Compound  Symmetry  Case  Theory  Remark  Result  measured
HfSrO3  R-3c  vanadium-on-Hf substitution, 1/6 substitution  B3PW91  -  calculated energy of the lowest unoccupied state relative to the highest occupied state 2.686 eV; cell spin magnetic moment 1 Bohr magnetons; largest local spin magnetic moment μ_spin 0.950 Bohr magnetons  -
NiTa2Si2  C2/m  -  MACE-MPA-0 (machine-learned potential)  -  shear modulus (VRH average) 137.4 GPa; Young's modulus (Voigt–Reuss–Hill average) 344.5 GPa; VRH Poisson's ratio 0.254; longitudinal wave speed c_L in a polycrystal 6.060 km s⁻¹; transverse wave speed c_T in a polycrystalline solid 3.480 km s⁻¹; Debye temperature derived from elastic moduli 477.9 K  -
Ir6ScSi4  P-6m2  As-on-Si substitution (AsSi) (6-fold site), 1/12 substitution  r2SCAN  -  substitution energy E_sub 1.19 eV  -
PdPt2B  Cmcm  -  MACE-MPA-0 (machine-learned potential)  -  formation energy per atom -0.24 eV per atom  -
Mo3Re2S7Te3  Cm, #8  neutral antisite S on the Re sublattice (site 1 of 2), calculated in a cell of 30 atoms  r2SCAN+rVV10  -  calculated energy of the lowest unoccupied state relative to the highest occupied state 0.000 eV  -
Ti13Si3  Pmm2  Ge-on-Si substitution (GeSi) (site 3 of 3), 1/6 substitution  r2SCAN  -  a-axis length 4.542 Å; unit cell dimension b 5.813 Å; cell length c 9.679 Å; average distance from the dopant site to its 12 nearest neighbors 2.834 Å; change in average atomic volume 0.405 %  -
RuNb2(001) surface  I4/mmm  9.6 Å thick film  HSE06  doubtful: it includes the strain energy of another functional's geometry  surface energy γ 3.60 J m-2  -
Cs4Re6Se13  C2/c  Mo substituting for Re (site 2 of 3), 1 in 12  r2SCAN  -  a-axis length 10.57 Å; unit cell dimension b 17.92 Å; cell length c 14.35 Å; average distance from the dopant site to its 9 nearest neighbors 2.615 Å; change in average atomic volume 0.365 %  -
trirutile Ta2ZnO6  -  Ag-on-Ta substitution (AgTa), 1/8 substitution  HSE06  -  calculated largest energy gap near the Fermi level 2.453 eV; calculated energy of the lowest unoccupied state relative to the highest occupied state 1.360 eV  undoped Ta2ZnO6 (Pbcn): band gap 4.36 eV
Ga2Sr2Ge(010) surface  C2/m  8.4 Å thick film  PBEsol  -  calculated band gap E_g 0.00 eV  -
La2MgBaO5  Immm  -  PBEsol  -  atomic volume 15.2 Å^3/atom  -
Bi2RhCa(100) surface  P4/nmm  9.0 Å thick film  LDA  doubtful: it includes the strain energy of another functional's geometry  surface energy γ 0.70 J m-2  -